{"compound": "Co₃Ru₃Ge₂Si", "space_group": "#189", "method": "r2SCAN+rVV10", "remark": "doubtful: the cell and its end members may not have kept one structure", "mixing energy relative to Ru₆Ge₂Si and Co₆Ge₂Si in the P6̄2m structure [meV atom⁻¹]": -44.24}